Computed values

compound, space group, method, remark, ΔH_mix relative to Pb₃SSeTe (I4mm) and Sn₃SSeTe (I4mm) [meV per atom]
Sn₂PbSSeTe, "I4mm, No. 107", MACE-MPA-0 (machine-learned potential), -, -10.96
SnPb₂SSeTe, "Amm2, No. 38", Hartree-Fock, doubtful: it includes the strain energy of another functional's geometry, 8.276